First-principles data

Q: What does r2SCAN give for orthorhombic BaMgPd2 [Pmmn]?
A: The unscreened Drude plasma energy is 3.66 eV, the minimum unscreened plasma energy over polarizations is 2.10 eV, the first (lowest) plasmon energy is 6.46 eV, the negative of the ratio of the real to the imaginary part of the permittivity at 633 nm is 0.29, the solar absorptance αs (opaque) is 45 % and the fraction of daylight transmitted by a 10-nm-thick film is 41 %.

Task: estimate the r2SCAN result for tetragonal Ca2Ir4Ga3Ge [P-4m2].
Answer: unscreened Drude plasma energy 3.96 eV, minimum unscreened plasma energy over polarizations 2.63 eV, first (lowest) plasmon energy 13.83 eV, negative of the ratio of the real to the imaginary part of the permittivity at 633 nm 0.10, solar absorptance αs (opaque) 40 % and fraction of daylight transmitted by a 10-nm-thick film 21 %

Task: estimate the r2SCAN result for hexagonal Hf2WB6 [P6/mmm].
Answer: unscreened Drude plasma energy 6.47 eV, minimum unscreened plasma energy over polarizations 6.41 eV, first (lowest) plasmon energy 22.72 eV, negative of the ratio of the real to the imaginary part of the permittivity at 633 nm 0.43, solar absorptance αs (opaque) 36 % and fraction of daylight transmitted by a 10-nm-thick film 34 %

Task: estimate the r2SCAN result for tetragonal CrPd2Pt [P4/mmm].
Answer: unscreened Drude plasma energy 5.23 eV, minimum unscreened plasma energy over polarizations 5.11 eV, first (lowest) plasmon energy 8.31 eV, negative of the ratio of the real to the imaginary part of the permittivity at 633 nm 0.79, solar absorptance αs (opaque) 28 % and fraction of daylight transmitted by a 10-nm-thick film 27 %

Q: What does r2SCAN give for Pd2PtBi [Pmma]?
A: The unscreened Drude plasma energy is 2.89 eV, the minimum unscreened plasma energy over polarizations is 2.62 eV, the first (lowest) plasmon energy is 18.12 eV, the negative of the ratio of the real to the imaginary part of the permittivity at 633 nm is 0.23, the solar absorptance αs (opaque) is 36 % and the fraction of daylight transmitted by a 10-nm-thick film is 18 %.

Q: What does r2SCAN give for orthorhombic Ba5Si6 [Cmmm]?
A: The unscreened Drude plasma energy is 2.39 eV, the minimum unscreened plasma energy over polarizations is 1.23 eV, the first (lowest) plasmon energy is 10.93 eV, the solar absorptance αs (opaque) is 59 %, the fraction of daylight transmitted by a 10-nm-thick film is 42 % and the bandwidth of hyperbolic dispersion is 0.00 eV.

Task: estimate the r2SCAN result for cubic BaPd4Si12 [Im-3].
Answer: unscreened Drude plasma energy 3.89 eV, first (lowest) plasmon energy 15.74 eV, solar absorptance αs (opaque) 36 %, fraction of daylight transmitted by a 10-nm-thick film 22 % and average interband contribution to Im(ε) in the 800–2500 nm range 51

Q: What does r2SCAN give for cubic CeAu2Cd [Fm-3m]?
A: The unscreened Drude plasma energy is 5.40 eV, the first (lowest) plasmon energy is 11.43 eV, the negative of the ratio of the real to the imaginary part of the permittivity at 633 nm is 0.53, the solar absorptance αs (opaque) is 35 %, the fraction of daylight transmitted by a 10-nm-thick film is 38 % and the average interband contribution to Im(ε) in the 800–2500 nm range is 31.